Simulation summary

HfNbW₂C₄ (Pmm2) was studied in PET-OMAD-S (machine-learned potential), where its lowest optical phonon at the zone centre (negative if imaginary) equals -95.13 cm⁻¹. Within BEEF-vdW, K6Au4BrCl (I4/mmm) is found to have a bulk modulus of 15 GPa.